| Compound | Symmetry | System | Method | Result |
|---|---|---|---|---|
| Zr3CN2 | P-3m1 | - | PET-OMAD-S (machine-learned potential) | heat of formation -1.67 eV atom⁻¹ |
| Mo3W2NbC6 | P3m1 | +3% uniaxial strain along [11-20] | MACE-MPA-0 (machine-learned potential) | atomic volume 10.6 Å³/atom |
| SnGeSi3 | R3m | - | DFT-LDA | DOS within ~0.2 eV of E_F 0.059 states/eV per atom |
| InSc3N4 | C2/c | - | GGA-PBE | E − E(C2/m order, 42% unlike pairs) -0.401 meV atom⁻¹ |